compound  system  theory  m(SiF) within the atomic spheres at t = 97.3 fs [μB]  m(SiF) within the atomic spheres at t = 119.8 fs [μB]  m(SiF) within the atomic spheres at t = 143.8 fs [μB]
Si0.5Ge0.5(100)-(2×1), with one H on each dimer atom, then modified (H replaced by F: 0.8 per nm²)  recoil ejection of SiF from the surface, kick along the outward normal to the group SiF as a whole, which has 2 Si-Si and 1 Si-Ge bonds to the surface and whose Si lies 1.57 Å below the highest atom, 1.22 nm² cell at 0 K, one trajectory after a recoil of 8.598 eV  r2SCAN molecular dynamics  0.19  0.24  0.27